DFT results

PtPd2Ni4 (R3m) by PBEsol => DOS within ~0.2 eV of EF 1.578 states/eV per atom, spin polarization P close to the Fermi level -74.88 %, largest on-site spin moment 0.820 μ_B
GeSi4C2 (Cm), Sn_Si defect (site 5 of 8), 1 in 24 by BEEF-vdW => DOS within ~0.4 eV of EF 0.201 states/eV per atom
SrCd2, (110) film, about 11 Å thick by r2SCAN => vacuum work function 3.10 eV
Mn2CoIrNi5 (Cm) by LAK (remark: doubtful: it includes the strain energy of another functional's geometry) => ΔE_mix vs. C2/m Mn2Co2Ni5 and C2/m Mn2Ir2Ni5 -13.35 meV atom⁻¹
WNbGe4 (C2/m), (110) facet, 12.4 Å film by LDA (remark: doubtful: it includes the strain energy of another functional's geometry) => γ_surf 1.97 J/m²
Ti3Ru2Pt (P4/mmm), (110) surface, 8.8 Å film by PBEsol => vacuum work function 4.44 eV
MoTa (I4/mmm), Ti_Ta defect (8-fold site), 1 in 16 by PBEsol => substitutional energy 0.16 eV
Al6Ni3Co2Ru (I4mm), Va_Al⁰ defect (site 3 of 3), 24-atom cell by r2SCAN => DOS within ~0.4 eV of EF 0.375 states/eV per atom, spin polarization P close to the Fermi level 14.58 %, cell spin magnetic moment 3.557 μ_B, largest on-site spin moment 1.023 μ_B
Ga2Sr2Ge (C2/m) by PBEsol => ΘD (elastic) 274.5 K
AlCu4 (P-3m1) by r2SCAN => heat of formation -0.03 eV per atom
CaAl2O4 (P21/m) by DD-PBE0 => theoretical widest band gap in the vicinity of the Fermi level 8.413 eV, theoretical highest occupied to lowest unoccupied eigenvalue gap 8.413 eV
Ti2ZnMnO6 (R3), In_Zn defect, 1 in 4 by LDA => cell spin magnetic moment 19 μ_B, largest on-site spin moment 4.576 μ_B
NiPtO2 (R-3m), (11-20) facet, 5.7 Å film by HSE06 (remark: not the ground state; doubtful: it includes the strain energy of another functional's geometry) => γ_surf 1.05 J/m²
CaBa2B2S6 (C2/m), (100) facet, 14.9 Å film by MS-PBEl => E_vac − E_CBM 1.87 eV
RhCsSe2 (P-3m1), (11-20) facet, 5.8 Å film by r2SCAN => γ_surf 0.52 J/m²
AlSnO3 (P-31m) by r2SCAN => a-axis lattice constant 4.969 Å, unit-cell parameter c 6.458 Å, theoretical density 4.659 g cm⁻³, average distance from each atom to its closest neighbor 1.912 Å, shortest nearest-neighbor distance 1.897 Å
Ag2MgSiTe4 (I-42m), (100) facet, 15.7 Å film by PBEsol => theoretical Eg^dir 0.608 eV
Ni2HfTe3 (C2/m), (110) facet, 11.2 Å film by HSE12 => vacuum work function 5.05 eV
Nb2Mo3N5 (P-6m2), neutral Mo vacancy (site 1 of 2), 40-atom cell, from the pure elements by PBEsol => defect formation energy 0.39 eV
Ni2Nb5MnTa4 (C2/m) by PET-OMat-S (machine-learned potential) => aggregate shear-wave velocity VS 2.320 km/s, ΘD (elastic) 303.7 K
Ag2Cu3Al8 (Cmmm), neutral Ag-on-Cu antisite (14-fold site), 26-atom cell by PBEsol => DOS within ~0.4 eV of EF 0.258 states/eV per atom
epsilon-InAu3 by MACE-MPA-0 (machine-learned potential) => heat of formation -0.13 eV per atom
VO (vanadium(II) oxide) (P4/nmm) by PBEsol => a-axis lattice constant 2.790 Å, unit-cell parameter c 4.470 Å, theoretical density 6.390 g cm⁻³, average distance from each atom to its closest neighbor 2.035 Å, shortest nearest-neighbor distance 2.035 Å; vs measured: VO (rock salt, Fm-3m): density = 5.55 g/cm³ (298.15 K, highly defective lattice, about 15% below X-ray density, pyknometry)
InScYN3 (P4/nmm) by LDA (remark: doubtful: it includes the strain energy of another functional's geometry) => heat of formation -1.47 eV per atom